polar Pca2₁ HfO2 with cation-site fractions of 6.25% In and 6.25% Ta, zero external stress, single Hf28In2Ta2O64 SQS cell, concerted ferroelectric switching via tetragonal geometry
functional: DFT-LDA
remark: not checked against measurements
switching barrier: 75.8 meV per formula unit
energy of the reversed state relative to the start, with the dopants left in place: -1.6 meV per formula unit
spontaneous polarization (half the charge switched along c): 56.6 μC/cm²

proton dissociation step [Ru(C3H4N2)(H2O)5]^3+ <=> [Ru(C3H4N2)(OH)(H2O)4]^2+ + H^+ in water, ligand, in any protonation state: imidazole
functional: ωB97M-V/SMD//B3LYP-D4 with no outer waters and a literature proton hydration energy
remark: this method missed its lab check; the method's mean absolute error on like measurements is 4.1 log units
pKa at 25 °C: -6.6
standard Gibbs energy of reaction at 25 °C: -37.6 kJ/mol